DFT results

scalar-relativistic CCSD(T) run on an isolated pair of neutral He and Y atoms, lowest electronic state found, relative to the separate atoms (remark: not checked against measurements) finished: interaction energy at a separation of 1.3 Å = 7.394 eV, interaction energy at a separation of 1.4 Å = 4.979 eV, interaction energy at a separation of 1.5 Å = 3.354 eV, interaction energy at a separation of 1.6 Å = 2.277 eV, interaction energy at a separation of 1.8 Å = 1.130 eV, interaction energy at a separation of 2 Å = 0.655 eV
scalar-relativistic Hartree-Fock run on isolated neutral S–Tc atom pair, lowest-energy state found, with respect to the isolated atoms (remark: not checked against measurements) finished: interaction energy at a separation of 0.25 Å = 7510.3 eV, interaction energy at a separation of 0.3 Å = 4944.6 eV, interaction energy at a separation of 0.35 Å = 3450.2 eV, interaction energy at a separation of 0.4 Å = 2439.8 eV, interaction energy at a separation of 0.45 Å = 1737.1 eV, interaction energy at a separation of 0.5 Å = 1271.1 eV
scalar-relativistic Hartree-Fock run on isolated neutral He–Co atom pair, lowest-energy state found, with respect to the isolated atoms (remark: not checked against measurements) finished: interaction energy at a separation of 0.25 Å = 761.6 eV, interaction energy at a separation of 0.3 Å = 493.6 eV, interaction energy at a separation of 0.35 Å = 331.5 eV, interaction energy at a separation of 0.4 Å = 230.2 eV, interaction energy at a separation of 0.45 Å = 165.1 eV, interaction energy at a separation of 0.5 Å = 121.8 eV
scalar-relativistic ωB97M-V run on an isolated pair of neutral Si and Pt atoms, lowest electronic state found, relative to the separate atoms (remark: not checked against measurements; lacks spin-orbit coupling, which matters here) finished: interaction energy at a separation of 1.5 Å = 6.007 eV, interaction energy at a separation of 1.6 Å = 1.143 eV, interaction energy at a separation of 1.8 Å = -3.653 eV, interaction energy at a separation of 2 Å = -4.976 eV